Computed values

Ra3As2S8 in P-3m1, no. 164 | r2SCAN+rVV10 | atomic volume 28 Å3/atom
ScPtSi2 in Pnma, no. 62 | DFT (r2SCAN) | atomic volume 17 Å3/atom
MnVO3 in P-1 | r2SCAN+U | atomic volume 11 Å3/atom
bikitaite (Li2Al2Si4O11(OH)2·H2O) in P1, no. 1 | DFT (r2SCAN) | atomic volume 11 Å3/atom
CsAg5Cl8 in P-1 | r2SCAN+rVV10 | atomic volume 24 Å3/atom
Ni2IrGa in P4/mmm, no. 123 | DFT (r2SCAN) | atomic volume 12 Å3/atom
YAu2ZnAl2 in P-3m1 | DFT (r2SCAN) | atomic volume 19 Å3/atom
YZr2Co2 in I4/mmm, no. 139 | DFT (r2SCAN) | atomic volume 20 Å3/atom
WCr22C6 in Fm-3m, no. 225 | DFT (r2SCAN) | atomic volume 11 Å3/atom
Ca2MnTcN4 in Pmmn | DFT (r2SCAN) | atomic volume 14 Å3/atom
GdYb2VO6 in C2/m | r2SCAN+U | atomic volume 13 Å3/atom
Ba2Bi3Sb2 in C2/m, no. 12 | r2SCAN+rVV10 | atomic volume 36 Å3/atom